DFT results

Within DFT (PBEsol), TaTi3C4 (Pm-3m, #221) is found to have a formation energy of -0.94 eV atom⁻¹.